formula	symmetry	method	result
ScNb2Si2	P4/mbm	r²SCAN	unscreened plasma energy of free electrons 3.44 eV; least unscreened plasma energy over polarisations 1.80 eV; lowest plasmon 18.76 eV; sunlight absorbed by an opaque piece 47 %; daylight through a 10 nm film 19 %; width of hyperbolic range 0.25 eV
Pd2Ge	Pnma	r²SCAN	unscreened plasma energy of free electrons 4.53 eV; least unscreened plasma energy over polarisations 3.85 eV; lowest plasmon 16.20 eV; sunlight absorbed by an opaque piece 43 %; daylight through a 10 nm film 22 %; width of hyperbolic range 0.00 eV
VNiCuZn	P4mm	r²SCAN	unscreened plasma energy of free electrons 4.03 eV; least unscreened plasma energy over polarisations 3.56 eV; lowest plasmon 13.39 eV; plasmonic quality −ε1/ε2 at 633 nm 0.03; sunlight absorbed by an opaque piece 38 %; daylight through a 10 nm film 20 %
YPdAl2	Cmcm	r²SCAN	unscreened plasma energy of free electrons 3.84 eV; least unscreened plasma energy over polarisations 3.04 eV; lowest plasmon 15.00 eV; plasmonic quality −ε1/ε2 at 633 nm 0.22; sunlight absorbed by an opaque piece 43 %; daylight through a 10 nm film 25 %
TiPd3Be2	P4/mmm	r²SCAN	unscreened plasma energy of free electrons 4.47 eV; least unscreened plasma energy over polarisations 4.37 eV; lowest plasmon 14.49 eV; plasmonic quality −ε1/ε2 at 633 nm 0.29; sunlight absorbed by an opaque piece 40 %; daylight through a 10 nm film 27 %
ErNi4P2	P4_2/mnm	r²SCAN	unscreened plasma energy of free electrons 2.84 eV; least unscreened plasma energy over polarisations 2.62 eV; lowest plasmon 19.30 eV; plasmonic quality −ε1/ε2 at 633 nm 0.26; sunlight absorbed by an opaque piece 43 %; daylight through a 10 nm film 36 %
Y4Ga2Si5	P2/m	r²SCAN	unscreened plasma energy of free electrons 3.78 eV; least unscreened plasma energy over polarisations 3.30 eV; lowest plasmon 15.10 eV; sunlight absorbed by an opaque piece 45 %; daylight through a 10 nm film 20 %; width of hyperbolic range 0.00 eV
Y2PdZn	P21/m	r²SCAN	unscreened plasma energy of free electrons 3.23 eV; least unscreened plasma energy over polarisations 2.67 eV; lowest plasmon 12.40 eV; plasmonic quality −ε1/ε2 at 633 nm 0.62; sunlight absorbed by an opaque piece 38 %; daylight through a 10 nm film 39 %
CaRu2B2	I4/mmm	r²SCAN	unscreened plasma energy of free electrons 2.67 eV; least unscreened plasma energy over polarisations 1.40 eV; lowest plasmon 14.56 eV; sunlight absorbed by an opaque piece 61 %; daylight through a 10 nm film 41 %; width of hyperbolic range 0.00 eV
SnRuSe	P2_1/c	r²SCAN	unscreened plasma energy of free electrons 2.59 eV; least unscreened plasma energy over polarisations 2.13 eV; lowest plasmon 18.86 eV; sunlight absorbed by an opaque piece 53 %; daylight through a 10 nm film 28 %; width of hyperbolic range 0.00 eV
CaMgPt2Ga	I-4m2	r²SCAN	unscreened plasma energy of free electrons 5.53 eV; least unscreened plasma energy over polarisations 5.28 eV; lowest plasmon 11.10 eV; plasmonic quality −ε1/ε2 at 633 nm 0.44; sunlight absorbed by an opaque piece 37 %; daylight through a 10 nm film 37 %
Y2MgIr5B2	P4/mbm	r²SCAN	unscreened plasma energy of free electrons 3.53 eV; least unscreened plasma energy over polarisations 3.31 eV; lowest plasmon 13.83 eV; sunlight absorbed by an opaque piece 48 %; daylight through a 10 nm film 20 %; width of hyperbolic range 0.00 eV